DFT results

amorphous InGaZnO4, Ga atom (bonded to 4 O; 3.72 Å from the defect) at an O vacancy holding one H (charge +1; as H on metal; the missing O was bonded to 1 Ga and 2 Zn; nearest metals Zn at 1.8 Å, Zn at 2.6 Å, Ga at 3.5 Å, Zn at 3.6 Å and Zn at 3.6 Å)
functional: r²SCAN
remark: not checked against measurements; a learned potential made the glass; includes a lasting rearrangement of the glass; without the cell's charged background, about 0.2 eV higher per unit of positive charge; with the core hole its sign may differ
initial-state Ga 1s binding energy relative to the average for gallium in the defect-free film: 0.06 eV
change in the atom's initial-state Ga 1s binding energy on introducing the defect: -0.19 eV